Computed values

DFT (r2SCAN) gives a neutral oxygen vacancy (site 1 of 2) in Hf4O (R-3) (30 atoms/cell) a mean radial shift ⟨Δr⟩ of the defect's first neighbours (negative if inward) of -0.006 Å and a displacement d_max of the most displaced host atom of 0.036 Å.
DFT (r2SCAN) gives a neutral magnesium vacancy in FeMg2O4 (Fddd) (28 atoms/cell) a mean radial shift ⟨Δr⟩ of the defect's first neighbours (negative if inward) of 0.151 Å and a displacement d_max of the most displaced host atom of 0.209 Å.
DFT (r2SCAN) gives a neutral arsenic vacancy (6-fold site) in Rh6CaAs4 (P-6m2) (33 atoms/cell) a mean radial shift ⟨Δr⟩ of the defect's first neighbours (negative if inward) of 0.045 Å and a displacement d_max of the most displaced host atom of 0.185 Å.
DFT (r2SCAN) predicts that a neutral Ni vacancy in ZrCo3Ni3Ge6 (P31m) (39-atom cell) has a mean radial shift ⟨Δr⟩ of the defect's first neighbours (negative if inward) of -0.042 Å and a displacement d_max of the most displaced host atom of 0.093 Å.
DFT (PBEsol) gives a neutral In-on-As antisite (site 2 of 2) in InAl4As2Sb3 (Cm) (30-atom cell) a mean radial shift ⟨Δr⟩ of the defect's first neighbours (negative if inward) of 0.139 Å and a displacement d_max of the most displaced host atom of 0.224 Å.
DFT (r2SCAN) predicts that a neutral phosphorus vacancy in FePSe (P21/c) (48 atoms/cell) has a mean radial shift ⟨Δr⟩ of the defect's first neighbours (negative if inward) of -0.146 Å and a displacement d_max of the most displaced host atom of 0.506 Å.
DFT (r2SCAN) gives a neutral silicon vacancy in SnGe2Si3N8 (R3m) (28 atoms/cell) a mean radial shift ⟨Δr⟩ of the defect's first neighbours (negative if inward) of 0.191 Å and a displacement d_max of the most displaced host atom of 0.286 Å.
DFT (r2SCAN) predicts that a neutral chromium vacancy in Ga3Cr (P42/mnm) (32 atoms/cell) has a mean radial shift ⟨Δr⟩ of the defect's first neighbours (negative if inward) of -0.047 Å and a displacement d_max of the most displaced host atom of 0.186 Å.
DFT (r2SCAN) gives a neutral rubidium vacancy (8-fold site) in Rb2AsP2 (Fmmm) (50 atoms/cell) a mean radial shift ⟨Δr⟩ of the defect's first neighbours (negative if inward) of 0.076 Å and a displacement d_max of the most displaced host atom of 0.174 Å.
DFT (r2SCAN) gives a neutral Ti vacancy (3-fold site) in Ti8CN4 (R-3m) (26-atom cell) a mean radial shift ⟨Δr⟩ of the defect's first neighbours (negative if inward) of 0.081 Å and a displacement d_max of the most displaced host atom of 0.123 Å.
DFT (r2SCAN) gives a neutral nickel antisite on the cobalt site (site 2 of 3) in NiPt6Co5 (Immm) (36 atoms/cell) a mean radial shift ⟨Δr⟩ of the defect's first neighbours (negative if inward) of -0.001 Å and a displacement d_max of the most displaced host atom of 0.036 Å.
DFT (r2SCAN) predicts that a neutral fluorine vacancy in CdKCO3F (P-6c2) (42 atoms/cell) has a mean radial shift ⟨Δr⟩ of the defect's first neighbours (negative if inward) of -0.139 Å and a displacement d_max of the most displaced host atom of 0.139 Å.